Simulation summary

ωB97M-V/SMD//B3LYP-D4 gives the second transition state in the aqueous cleavage of the Si-O bond of Si(OH)3-OH by acid hydrolysis with H3O⁺ (no further explicit waters, etchant at 1 mol/L, associative path; at this point: Si-O breaks) a Si–O(leaving group) Wiberg bond index of 0.05, a charge of the central Si in Knizia's intrinsic atomic orbital scheme of 1.99 e and a net atomic charge of the leaving O from IAO population analysis of -0.77 e. HSE06 predicts that an Au-on-Ga substitution in ordered Ga<sub>0.75</sub>Al<sub>0.25</sub>P (space group #215) (an ordered alloy) (remark: a charge may not be stable) has a highest stable charge state of 1 e. r2SCAN on r2SCAN+rVV10 geometries predicts that a C atom (in C12H29N3Ta; bonded to N and 3 C) of the adsorbed product of the step O-H* + Ta(NtBu)(NEt2)3 → O-Ta(NtBu)(NEt2)2* + HNEt2 on amorphous HfO<sub>2</sub> bearing 6.7 OH groups per square nanometer (coverage 0.84 per nm²) (remark: one small patch, and a learned potential made the glass; the product may have lower forms) has a ground-state Bader charge of C of 0.50 e, a Bader charge on C in the core-hole state, including the charge of the hole of -0.63 e and a Bader electrons gained by the adsorbate upon core-hole creation (overestimates the charge transfer) of 0.10. HISS gives O interstitial in amorphous In-Ga-O (In:Ga = 1:5) (mean over sites) (remark: a learned potential made the glass; not checked against measurements; a lower hop is often missed) a lowest single-hop barrier (charge -2, the spare oxide ion moves on) of 0.99 eV. LAK ΔSCF on r2SCAN geometries predicts that a Zn atom (neighbours O at 1.94, 2.00 and 2.01 Å; H at 1.66 Å; nearest metal Zn at 2.95 Å; 1.66 Å from the defect) at interstitial H (charge -1; as H on metal; nearest metals Zn at 1.7 Å, Zn at 1.8 Å, Zn at 2.9 Å, Zn at 2.9 Å and In at 3.1 Å) in amorphous InGaZnO_x (In/Ga/Zn molar ratio 5/1/6) (remark: not checked against measurements; a learned potential made the glass; usually not the lowest form at this charge; without the cell's charged background, about 0.2 eV higher per unit of positive charge) has a ΔE<sub>B</sub>(Zn 2p) with respect to the pristine-film Zn average of -0.04 eV. ωB97X-D3(BJ) gives the pre-reactive complex for the protonolysis reaction MoClF<sub>3</sub> + HF → MoF<sub>4</sub> + HCl in the gas phase (triplet) a S − S(separated reactants) at 298 K and 1 bar of -122.9 J/(mol K), a Hirshfeld charge of the first reactant fragment of -0.13 e and a spin density summed over the first reactant's atoms of 1.98. r2SCAN predicts that a pair made of a Ge-on-Ga substitution and a N self-interstitial in gallium nitride (net spin 1 μB at charge +1 and 0 μB at charge 0) (remark: such values missed their lab check) has a reorganization energy in charge state +1, from the optimized geometry of charge state 0 of 0.74 eV, a Huang–Rhys factor S for relaxation in charge state +1 from the geometry of charge state 0 of 19, an effective harmonic phonon energy of the q = +1 potential energy curve in the +1/0 configuration coordinate diagram of 34 meV, a reorganization energy in charge state 0, from the optimized geometry of charge state +1 of 0.74 eV, a Huang–Rhys factor S for relaxation in charge state 0 from the geometry of charge state +1 of 20 and an effective harmonic phonon energy of the q = 0 potential energy curve in the +1/0 configuration coordinate diagram of 32 meV. r2SCAN predicts that cleavage through a sheet of Cr on Mo sites in the (100) plane of molybdenum (space group #229) (2.52 Cr per nm² or 1 per 4 primitive cells of the plane, neutral cell, cut between atomic planes 1.58 Å apart) (remark: not checked against measurements; r2SCAN probably overstates the clean faces' magnetism) has a change in rigid work of separation per Cr atom relative to the pure crystal of -1.33 eV, a σ<sub>max</sub> of the rigid traction–separation curve of 40.3 GPa and a relative change in maximum cleavage stress compared with the pristine crystal of -6.1 %. r2SCAN+rVV10 gives a single Co adatom at an A step (with a square microfacet) of Os(0001) (remark: this method missed its lab check on barriers) an upper-terrace diffusion barrier (hopping) of 0.240 eV, a migration barrier along the step bottom, by hopping of 0.883 eV, a step-descent barrier by hopping, from the upper step edge of 0.370 eV and an additional step-edge barrier for hopping down, taken as descent saddle energy minus terrace saddle energy of 0.132 eV. HSE06-D3//r2SCAN+rVV10 gives XeF<sub>2</sub> adsorbed on single-layer WS<sub>2</sub> without a substrate (coverage 0.72 per nm², intact) (remark: not checked against measurements) an adsorption energy (negative if bound) of -0.38 eV. RPBE at r2SCAN's lattice predicts that Ti on Al's site next to interstitial H in wurtzite AlN (space group P63mc) (charge -1, Cs symmetry, local vibrational mode: the 2nd highest of 3) has a harmonic vibrational wavenumber of 1513 cm^-1. PBEsol on HSE06 geometries predicts that a regular Si-Si bond with added S (charge 0; 0.9 Å into the Si from the interface; nearest its centre are S at 0.8 Å, Si at 1.8 Å and Si at 1.8 Å) in a stack of SiO<sub>2</sub>/Si(001) system with nitrogen incorporation (remark: atoms' shifts narrowly missed their lab check; one small model of the interface) has a defect-induced initial-state Si 2p core-level shift for one atom 3.4 Å from the defect center of 0.15 eV, a defect-induced initial-state O 1s core-level shift for one atom 3.7 Å from the defect center of -0.07 eV, a defect-induced initial-state Si 2p core-level shift for one atom 3.9 Å from the defect center of -0.02 eV, a defect-induced ΔE<sub>B</sub>(Si 2p) (initial state, one atom 4.0 Å from the defect center, lower of 2 distinct values there) of -0.16 eV, an initial-state ΔBE(Si 2p) due to the defect (single atom, higher ΔBE of 2 site types 4.0 Å from defect center) of 0.00 eV and a defect-induced initial-state O 1s core-level shift for one atom 4.1 Å from the defect center of 0.05 eV. rev-vdW-DF2 gives solid Mn(C5H4tBu)2 (molecular crystal, space group P21/c, 2 formula units per primitive cell) a lowest zone-center optical phonon frequency of 31 cm^-1. PBEsol gives the band of the scissor of SiH2 bonded to N and O (one mode per cell) at the reacting site before the step O-H* + O-SiH2(NHtBu)* → (O)2SiH2* + tBuNH2 (earlier: SiH2(NHtBu)2 binds at O-H and loses NHtBu as tBuNH2) on amorphous InGaZnO4 with 6.9 OH per nm² (1.2 nm² cell) (remark: not checked against measurements; one small patch, and a learned potential made the glass; rough, from few k-points) an IR intensity per cell summed over both in-plane directions of 140 km/mol. r2SCAN+rVV10 predicts that the reaction Si-H + NH3 → Si-NH2 + H2 of one molecule with one Si-H bond in hydrogenated a-Si containing 10 atomic percent hydrogen (represented by H<sub>12</sub>Si<sub>108</sub>) (at one 1.5 Å bond picked as typical, with the attacked Si bonded to H at 1.50, Si at 2.35, Si at 2.36 and Si at 2.36 Å, and the leaving H to 1 Si) (remark: this method missed its lab check on reaction energies; a learned potential made the glass; some cells of the glass have a lower form) has an overall reaction energy from the separated molecule and glass to the reacted glass and gaseous by-product (negative if exothermic) of 0.01 eV. HSE06 on r2SCAN geometries gives an O atom (bonded to 2 Ga and 1 Zn; 3.84 Å from the defect) at an O vacancy (charge +2; the missing O was bonded to 2 Ga and 1 Zn; nearest metals Ga at 1.9 Å, Zn at 2.6 Å, Ga at 2.6 Å, Ga at 3.3 Å and Zn at 3.4 Å) in amorphous InGaZnO_x (In/Ga/Zn molar ratio 1/3/2) (remark: such values missed their lab check; a learned potential made the glass; the sign means little, as η is near 1) a ¹⁷O quadrupolar coupling constant C_Q of -4.08 MHz. HISS predicts that an O vacancy near the interface of amorphous SiO<sub>2</sub> on monolayer MoS<sub>2</sub> (6.5 Å into the amorphous SiO2 from interface 2, at a site bonded to 2 Si) (remark: one site in one model; shallow levels aren't counted) has a thermodynamically stable charge state over the entire 1L-MoS<sub>2</sub> band gap of 0.00 e. HSE06 (relaxed in HSE06) gives the F_O defect in a-In-Ga-O (In/Ga = 1/2) (mean over sites) (remark: a learned potential made the glass; not checked against measurements; a lower hop is often missed; one hop doesn't show how mobile it is; the sites that gave a value needn't be typical) a minimum single-hop activation energy for F migration, q = +1 of 1.72 eV. harmonic transition-state theory on r2SCAN+rVV10//rev-vdW-DF2 predicts that the reaction Hf(CH3NCH2)(N(CH3)2)2(Cp)* → Hf(N(CH3)2)2(Cp)* + CH3NCH2* on Hf/N-terminated HfN(100) (remark: the same calculation in rev-vdW-DF2 missed its lab check on barriers; only an estimate, as no saddle converged) has a log10 k<sub>fwd</sub> (s⁻¹) at 200 °C of 1.3, a log10 k<sub>fwd</sub> (s⁻¹) at 300 °C of 3.1, a log10 k<sub>fwd</sub> (s⁻¹) at 400 °C of 4.4 and a log10 of the reverse rate constant in s⁻¹ at 300 °C, per site at unit coverages of 2.5. HSE06 on r2SCAN geometries gives an O atom (bonded to 1 Ga and 2 Zn; 3.98 Å from the defect) at an O vacancy (charge 0; the missing O was bonded to 2 Ga and 1 Zn; nearest metals Ga at 1.5 Å, Ga at 1.7 Å, Ga at 3.5 Å, Ga at 3.6 Å and Zn at 3.6 Å) in Ga-Zn-O in the amorphous phase (Ga:Zn at. ratio 1:1) (remark: such values missed their lab check; a learned potential made the glass; includes a lasting rearrangement of the glass) a ¹⁷O quadrupolar coupling constant C_Q of 5.46 MHz. PBEsol ΔSCF on r2SCAN+rVV10 geometries predicts that an O atom (bonded to P, and to Al of the surface) of intact adsorbed BuPO3H2 on amorphous Al2O3 with 7.2 OH per nm² (coverage 0.45 per nm²) (remark: not checked against measurements; one small patch, and a learned potential made the glass; the surface is metastable, as it has a lower form) has a core-level O 1s binding-energy shift (relative to O bonded to P in gaseous BuPO3H2) of 0.51 eV. PBE0-D3(BJ) on r2SCAN+rVV10 geometries gives the reaction Si-CH3 + CH3OH → Si-OCH3 + CH4 of one molecule with one Si-CH3 bond in a-SiC:H with 42 at.% H (modeled as Si<sub>40</sub>C<sub>44</sub>H<sub>60</sub>) (at one 1.88 Å bond picked as typical, with the attacked Si bonded to 4 C, and the leaving C to 3 H and 1 Si at angles of 106°, 108° and 120° to the bond) (remark: not checked against measurements; the glass is a bond-switching model) an initial-state energy (molecule next to the bond) referenced to the free gas and the bare glass of 0.31 eV. LAK on r2SCAN geometries predicts that an O atom (bonded to 3 In at 2.05 to 2.12 Å) in amorphous In-Ga-Zn oxide (In:Ga:Zn = 10:1:1) (defect-free, quenched sample 5) (remark: such values missed their lab check; a learned potential made the glass) has a ¹⁷O quadrupolar coupling constant C_Q of 3.95 MHz. r2SCAN+rVV10 gives the band of the Ge-H stretch of GeH bonded to two Ge (one mode per cell) at the reacting site after the step GeH3* → GeH* + H2(g) (at two bonded surface atoms (Ge-GeH3 and Ge-H)) on Si(110) with adsorbed H covering the rest of the surface (1.3 nm² cell) (remark: not checked against measurements; the product may have lower forms) an infrared intensity I<sub>⊥</sub> (per cell, field perpendicular to the surface plane) of 1.3 km/mol. HISS predicts that N on O's site next to a vacancy of O in beta-Ga2O3 (space group C2/m) (on the O site with 4 Ga neighbours at a mean 2.01 Å and the O site with 3 Ga neighbours at a mean 1.87 Å, net spin 0 μB at charge +3 and 1 μB at charge +2) (remark: a lower electronic state was found; the pair isn't bound at some charges; the host also self-traps holes; such barriers missed their lab check, and real ones can be far lower) has a ΔE<sub>b</sub> for hole capture, q = +2 (classical, from potential energy curves along the configuration coordinate) of 0.34 eV. r2SCAN predicts that Si at an interstitial site in ordered Ga<sub>0.25</sub>Al<sub>0.75</sub>P (space group #215) (an ordered alloy) has a net atomic charge of Si from Bader analysis, defect charge state +2 of 0.68 e, a net atomic charge of Si from Bader analysis, defect charge state 0 of 0.55 e and a net atomic charge of Si from Bader analysis, defect charge state -1 of 0.46 e. r2SCAN predicts that a Ga atom (with a share of the trapped electrons; neighbours O at 1.90, 1.97 and 1.97 Å; nearest metal In at 3.06 Å; 1.5 Å from the defect) at an O vacancy (charge 0; the missing O was bonded to 2 In and 1 Ga; nearest metals Ga at 1.5 Å, In at 1.9 Å, In at 2.4 Å, In at 3.2 Å and Ga at 3.3 Å) in In-Ga-O in the amorphous phase (In:Ga at. ratio 2:1) (remark: a learned potential made the glass) has an increase in s-electron count within the atomic sphere relative to the same atom without the defect of 0.10. PBEsol gives the band of the bend of OH bonded to two Zr (the highest in wavenumber of 4 such; 3 modes per cell) at the reacting site before the step O-H* + SiMe3(NMe2) → O-SiMe3* + HNMe2 on hydroxylated (001) face of monoclinic-phase ZrO<sub>2</sub> with bridge-bonded OH at an areal density of 7.5 nm⁻² (1.1 nm² cell) (remark: such values missed their lab check in r2SCAN+rVV10) an intensity-weighted ⟨ν̃_harm⟩ of 1041 cm^-1. r2SCAN gives a Ga atom (bonded to 4 O; 2.97 Å from the defect) at an O vacancy holding two H (charge +2; as one H on metal and a hydroxyl; the missing O was bonded to 1 In, 1 Ga and 1 Zn; nearest metals Zn at 1.9 Å, Ga at 2.1 Å, In at 2.9 Å, Ga at 3.3 Å and Ga at 3.3 Å) in amorphous InGaZnO_x (In/Ga/Zn molar ratio 1/2/1) (remark: not checked against measurements; a learned potential made the glass; without the cell's charged background, about 0.2 eV higher per unit of positive charge; with the core hole its sign may differ) an initial-state contribution to the Ga 1s binding energy shift from the average over Ga atoms in the defect-free film of 0.14 eV and a ΔE<sub>B</sub>(Ga 1s, initial state) with respect to the same site in the defect-free cell of 0.13 eV. HSE06 ΔSCF on r2SCAN+rVV10 geometries predicts that a C atom (bonded to 3 C) of intact adsorbed Pt(MeCp)Me3 on GaAs(110) (clean surface) (coverage 0.74 per nm²) (remark: not checked against measurements; partly dissociated, with a bond stretched by over 18%) has a core-level C 1s binding-energy shift (relative to C bonded to 3 C and Pt in gaseous Pt(MeCp)Me3) of -1.30 eV. r2SCAN on HSE06 geometries gives a pair made of a Zr-on-La substitution and an O self-interstitial in A-lanthanum oxide (charge +2, spin 1/2, about C1 symmetry, nucleus: O with 1 O at 1.33 Å and 4 La at 2.60 to 2.82 Å, 1.33 Å from the atom with the most spin) a nuclear quadrupole coupling constant of ¹⁷O of -15.6 MHz and a spin-up minus spin-down electron count in the atom's Voronoi cell of 0.306 electrons. harmonic transition-state theory on r2SCAN+rVV10//rev-vdW-DF2 predicts that the reaction Ti(NH2)CpCl3* → TiCpCl3* + NH2* on N/Ti-terminated TiN(100) (remark: the same calculation in rev-vdW-DF2 missed its lab check on barriers; an adsorbed state has a lower form, perhaps behind a barrier) has a log10 of the reverse rate constant in s⁻¹ at 300 °C, per site at unit coverages of 9.6.